crystal	space group	system	theory	remark	result
(110) YAg2Al surface	Fm-3m	9.5 Å thick film	HSE06	doubtful: it includes the strain energy of another functional's geometry	surface energy σ 1.16 J m⁻²
MoRu3Al2	Cmmm	-	rev-vdW-DF2	doubtful: it includes the strain energy of another functional's geometry	formation enthalpy -0.48 eV per atom
La4FeCuCo2Ge8	Cm	-	PBEsol	-	theoretical bandgap 0.00 eV
Ba4NiO6	R-3c	neutral Ni interstitial, 44-atom cell	r²SCAN0	doubtful: the cells may be in different spin or electronic states, so their differences needn't come from the stated change	theoretical largest E_g near the Fermi energy 2.910 eV; theoretical gap between the highest occupied and lowest unoccupied levels 2.910 eV
Hf6PdAs2	P31m	Y-on-Hf substitution (4-fold site), 1 of 18 replaced	PBEsol	-	density of electronic states g(E) within roughly 0.4 eV on either side of the Fermi level 0.630 states/eV per atom
RbNaZnS2	C2/c	(100) surface, 10.1 Å film	r²SCAN+SOC	-	ionization potential (IP) 5.04 eV
Ag5Cu6Al	Cm	neutral Ag vacancy (next to 7 Ag and 6 Cu), relative to the pure elements, supercell of 36 atoms	r²SCAN+D3(BJ)-ATM	-	E_f 1.18 eV
NaSrVF6	P312	neutral F interstitial, 27-atom cell	r²SCAN	-	net magnetic moment of the simulation cell (spin only) 5 Bohr magnetons; highest spin moment of any atom 1.429 Bohr magnetons